First-principles data

Ba3TeS2 (space group P-3m1), (10-11) surface, ending in half a plane of Ba over S, Ba and Te
functional: r²SCAN+rVV10
surface energy γ: 0.61 J/m^2

Pb2HgCrO6 (space group P-1), (010) surface, ending in O over O and CrO
functional: r²SCAN+rVV10
surface energy γ: 0.33 J/m^2

ordered Mg0.5Zn0.5Se (110) surface (space group I-42d), MgZnSe2 termination above MgZnSe2
functional: r²SCAN+rVV10
surface energy γ: 0.59 J/m^2

lutetium aluminum garnet (Lu3Al5O12), (110) facet, a half-occupied layer of Al termination above O
functional: DFT-r2SCAN
surface energy γ: 2.40 J/m^2

Zr3Se (100) surface (space group P4_2/n), Zr termination above Se
functional: DFT-r2SCAN
surface energy γ: 1.65 J/m^2

CdSb2 (110) surface (space group I4_122), a half-occupied layer of Cd termination above 2 Sb
functional: r²SCAN+rVV10
surface energy γ: 0.52 J/m^2

tetradymite-type Bi2Te2Se (0001) surface, Te termination above Bi
functional: r²SCAN+rVV10
surface energy γ: 0.15 J/m^2

YAl3N4 (010) surface (space group Cm), YAl3N4 termination above YAl3N4
functional: DFT-r2SCAN
surface energy γ: 1.16 J/m^2

Na3La9O3(BO3)8 (space group P-62m), (10-12) surface, ending in O (out of O2B) over half a plane of O, LaO, OB (out of O2B) and NaLaO4B2
functional: DFT-r2SCAN
surface energy γ: 0.89 J/m^2

NaMoSbO5 (100) surface (space group P2_1/c), Sb termination above O
functional: DFT-r2SCAN
surface energy γ: 0.44 J/m^2

α-TeO2 (space group P41212), (101) surface, ending in Te over O
functional: DFT-r2SCAN
surface energy γ: 0.37 J/m^2

Chevrel phase CaMo6S8 (11-20) surface, S termination above S
functional: DFT-r2SCAN
surface energy γ: 0.52 J/m^2